Computed values

When the (110) surface of MnCu2Ag (Fm-3m) is calculated with r2SCAN, the vacuum work function is 4.43 eV.
We ran r2SCAN on a (130)-oriented surface of orthorhombic GdCo2B6 (Immm) and found that its vacuum work function is 3.97 eV.
We ran r2SCAN on a (10-1)-oriented surface of monoclinic MgTi5N6 (C2/m) and found that its vacuum work function is 2.65 eV.
We ran r2SCAN on the (104) surface of Fe3Pd4Cu (P4/mmm) and found that its vacuum work function is 4.67 eV.
When the (10-10) surface of Ti2Ni3Zn (P-3m1) is calculated with r2SCAN, the vacuum work function is 4.22 eV.
When a (130)-oriented surface of orthorhombic NbNi (Cmcm) (no spin) is calculated with r2SCAN, the vacuum work function is 4.33 eV.
We ran r2SCAN on a (131)-oriented surface of monoclinic ScHf5N6 (C2/m) and found that its vacuum work function is 1.98 eV.
We ran r2SCAN on the (013) surface of Y2Co2Al (Immm) and found that its vacuum work function is 3.48 eV.
We ran PBEsol on a (213)-oriented surface of tetragonal Y3ZnIn2 (P4/mmm) and found that its vacuum work function is 3.46 eV.
We ran PBEsol on a (121)-oriented surface of tetragonal MnIr4 (I4/m) and found that its vacuum work function is 5.41 eV.
We ran r2SCAN on a (11-20)-oriented surface of hexagonal Nb3S4 (P63/m) and found that its vacuum work function is 4.72 eV.
We ran r2SCAN on a (103)-oriented surface of tetragonal Sm2Ru5Ga9 (I4/mmm) and found that its vacuum work function is 4.09 eV.
When a (131)-oriented surface of monoclinic TiNb2C2 (C2/m) is calculated with r2SCAN, the vacuum work function is 3.89 eV.
We ran r2SCAN on a (11-20)-oriented surface of rhombohedral Fe5Co4Ge (R-3m) and found that its vacuum work function is 4.81 eV.
When a (101)-oriented surface of cementite-type triiron boride is calculated with r2SCAN, the vacuum work function is 4.28 eV.
We ran r2SCAN on a (010)-oriented surface of orthorhombic ZrNiZn4 (Cmcm) (no spin) and found that its vacuum work function is 4.34 eV.